compound  symmetry  system  theory  calculated smallest direct gap [eV]
Li3Bi (trilithium bismuthide)  P6_3/mmc, No. 194  uniaxially strained by +2.4% along [11-20], zero transverse strain  DFT-LDA  1.008